Computed values

Q: What does r2SCAN ΔSCF on r2SCAN+rVV10 geometries give for an N atom (in C4H11N2, which has no bond to the surface; bonded to H and 2 C; donating an H bond to O; N-C 1.32 to 1.46 Å) of reacted N,N'-dimethylacetamidine (turned into C4H11N2 (with H from the slab, with no bond to the surface)) on α-cristobalite SiO2(101) with 4.9 single silanols per nm² (coverage 0.61 per nm²) (remark: its lab check passed, but had no case like this; other products may be lower)?
A: The core-level N 1s binding energy (from the vacuum level of the adsorbate-free surface, calibrated to one measured line) is 405.80 eV.